r2SCAN gives Sc2SnH2 (space group I4/mmm) a modulus of rigidity of 48 GPa and an E-modulus of 122 GPa.

PBEsol gives SrZnH4 (space group P21/m) a magnetization M of 0.00 μB per atom.

r2SCAN predicts that KTiAs (space group P4/nmm) has a spontaneous magnetization of 0.00 T and a magnitude of the spin polarization at the Fermi level of 0.0 %.

a study of an altermagnet's splitting in HSE06 (with r²SCAN+rVV10's k-mesh correction) predicts that K2TcBr6 (space group P2_1/c) (remark: from a coarse k-mesh) has a HSE06-calculated average altermagnetic (AM) splitting of opposite-spin bands of 0.011 eV.

r²SCAN+U gives LiMn5O6 (space group P31m) a volume per atom of 12.7 Å^3/atom.

r²SCAN+U+rVV10 predicts that K2LiFeCl6 (space group P21/c) has a density ρ of 2.51 g cm⁻³.

r2SCAN gives PdBi2 (space group Pnnm) a formation energy of -0.20 eV/atom.

PBE0 gives LiAlS2 (lithium aluminum disulfide) (space group I-42d) a magnetization M of 0.00 μB per atom.

r²SCAN+rVV10 predicts that KCu3Se3 (space group Fmmm) has a formation energy of -0.50 eV/atom.

r²SCAN+U gives CrICl2 (space group C2/m) (remark: the magnetic order is undecided) a magnetization M of 0.00 μB per atom.

r2SCAN gives NaHfIrSn (space group F-43m) a volume per atom of 17.8 Å^3/atom.

PBE gives AgTiF6 (space group P-1) a density ρ of 3.53 g cm⁻³, a formation energy ΔEcp relative to the most competing phases of 7 meV per atom and a crystal binding energy relative to isolated atoms of 4.37 eV/atom.

r2SCAN predicts that Th2W2Fe15 (space group R-3m) has a maximum on-site magnetic moment of 2.83 μB, a spontaneous magnetization of 1.50 T, a magnitude of the spin polarization at the Fermi level of 40 % and a FM stabilisation energy against the most favourable competing order of 177 meV per magnetic atom.

r²SCAN+rVV10 predicts that K4NiP2 (space group R-3m) has a maximum on-site magnetic moment of 1.03 μB, a spontaneous magnetization of 0.00 T and a FM stabilisation energy against the most favourable competing order of -23 meV per magnetic atom.

r2SCAN gives Sr2ZnWO6 (strontium zinc tungstate) (space group P2_1/c) a density ρ of 6.92 g cm⁻³, a formation energy ΔEcp relative to the most competing phases of -12 meV per atom and a crystal binding energy relative to isolated atoms of 5.72 eV/atom.

r2SCAN gives MgMn5As4 (space group P-4m2) a volume per atom of 21.2 Å^3/atom.